HSE06 gives trigonal Sn2Sc2Te5 [#164] a computed min. direct gap of 0.883 eV.
PBEsol+D3 predicts that orthorhombic Ga4AlInN6 [#65] (ε = +1.6% along [001], all other strain components zero) (remark: doubtful: the gap is so narrow that the bands may be crossed or inverted) has a computed min. direct gap of 1.317 eV.
HSE06 predicts that monoclinic In2BP2As [#8] has a computed min. direct gap of 0.927 eV.
DD-RSH-CAM predicts that triclinic C2H6N10O2 [#2] (at 2 gigapascals) has a computed min. direct gap of 6.183 eV.